Within DFT (r2SCAN), PbTaAsO$_{6}$ (space group P312, no. 149) is found to have a bulk modulus B of 119 GPa.